r2SCAN gives S on the Sb site in AuSnSb (space group P2₁3) (1/8 substitution) a mean density of states in a window of roughly ±0.4 eV centred on EF of 0.355 states/eV per atom.
r2SCAN gives a neutral In vacancy in Y2IrIn (space group P4/mmm) (32-atom cell) a mean density of states in a window of roughly ±0.4 eV centred on EF of 0.520 states/eV per atom.